Computed values

rev-vdW-DF2//r²SCAN+rVV10 predicts that bis(1-dimethylamino-2-propoxo)copper adsorbed on hydroxylated α-Al2O3(0001), with 15.3 bridging OH per nm² (coverage 0.73 per nm², intact) (remark: not checked against measurements) has an adsorption energy, negative when adsorption is favourable of -1.26 eV.